Simulation summary

* interstitial W in borosilicate glass at 4 B : 15 Si, total cell charge 0, mean over cells of the lowest-energy site: r²SCAN (remark: this method missed its lab check; the glass is a bond-switching model) distance from W to its nearest atom 1.85 Å